Calculated properties

Cr₄AuGeC₂ [P6̄m2], Co at the Cr position (site 2 of 2), 1 in 16 by r2SCAN (remark: doubtful: the cells may be in different spin or electronic states, so their differences needn't come from the stated change) => substitutional energy -2.75 eV
NiAg₂Al₅ [R3m], Zn at the Ag position (next to 6 Ag and 6 Al), 1 in 8 by r2SCAN => substitutional energy 0.11 eV
AgPS [Pnma], Se substituting for S, 1 in 8 by PBEsol => substitutional energy 0.29 eV
Nb₂FeB₂ [P4/mbm], Ru at the Fe position, 1 in 6 by PBEsol => substitutional energy -0.05 eV
η2-AlCu [C2/m], Bi at the Al position (next to 5 Al and 6 Cu), 1 in 15 by r²SCAN+SOC (remark: doubtful: it includes the strain energy of another functional's geometry) => substitutional energy 2.35 eV
Y₃Cu₂Ga₉ [C2/m], Pb at the Ga position (6-fold site), 1 in 18 by r2SCAN => substitutional energy 1.01 eV
D88 Ti₅Si₃, Co at the Ti position (15-fold site), 1 in 20 by r2SCAN => substitutional energy 1.97 eV
La2Zn4GaAl3 [C222], Hf substituting for La, 1 in 6 by r²SCAN+SOC (remark: doubtful: it includes the strain energy of another functional's geometry) => substitutional energy 2.33 eV
YNi₃Zn₂ [Cmmm], Hf at the Y position, 1 in 6 by r2SCAN => substitutional energy 0.55 eV
Zn₄S₃Se [P6₃mc], Te at the Se position, 1 in 6 by r2SCAN => substitutional energy 0.99 eV
NbRu₂RhAl₂ [P4mm], Au at the Ru position (8-fold site), 1 in 8 by r²SCAN+rVV10 (remark: doubtful) => substitutional energy 0.69 eV
scheelite-type ZrGeO₄, Sc at the Ge position, 1 in 8 by SevenNet-l3i5 (machine-learned potential) => substitutional energy -3.04 eV